## CN$_{2}$V$_{2}$Zr (space group P3m1), S substituting for N (next to 3 V and 3 Zr), dopant: S, 25%
PW91 results
DOS within ~0.4 eV of E$_{F}$: 0.661 states/eV per atom

## Y2Sc2AlInN6 (space group P2/m)
PBEsol results
calculated VBM–CBM gap: 0.72 eV

## AsSe$_{3}$Sn, Ga substituting for Sn in a sheet, 1 in every 6 substituted
PBEsol results
substitutional energy: 0.46 eV

## RuPtAuCu (space group Pmm2), (110) surface, 4.5 Å film
PET-OMat-S (machine-learned potential) results
surface energy: 1.34 J m⁻²